{"compound": "tmm adsorbed on Ru(10-11)", "system": "tmm: trimethylenemethane", "method": "rev-vdW-DF2", "net atoms-in-molecules (AIM) charge of the adsorbate [e]": -0.52, "adsorbate-induced work function change, one adsorbate per 0.93 nm² [eV]": -0.70, "highest harmonic vibrational frequency of the adsorbate [cm^-1]": 3032}